[HSE06] NiPt2CoFe4 (110) surface (P4mm), 7.5 Å thick film: work function = 4.65 eV
[HSE12+SOC] AlGa2Mg3, thin film exposing the (010) face, approximately 7 Å in thickness, {001}-oriented in the parent tetragonal frame, indium in place of the outermost magnesium: work function = 4.19 eV
[PBEsol] In2AuPd8 (001) surface (Immm), 12.0 Å thick film: work function = 4.83 eV
[PBEsol] Co4LaCaP4 (101) surface (P4/mmm), 7.1 Å thick film: work function = 4.41 eV
[HSE06] V4N3, thin film exposing the (100) face, roughly 8 angstroms thick: work function = 3.31 eV
[PBEsol] CoMnTiGe (110) surface (F-43m), 8.1 Å thick film: work function = 4.46 eV
[HSE06] PtIr2, thin film exposing the (010) face, roughly 12 angstroms thick: work function = 5.77 eV
[r2SCAN+SOC] SnNb2 (001) surface (I4/mmm), 9.1 Å thick film: work function = 3.50 eV